compound & case & functional & remark & quadrupole coupling C_Q of ¹⁷O [MHz] \\
\hline
amorphous-phase InGaZnO4 & O atom (bonded to 2 In and 1 Ga; 3.06 Å from the defect) at interstitial H (charge +1; as a hydroxyl; nearest metals In at 2.4 Å, In at 2.6 Å, Ga at 2.9 Å, In at 3.0 Å and Ga at 3.1 Å) & HSE06 on r²SCAN geometries & such values missed their lab check; a learned potential made the glass & -4.12 \\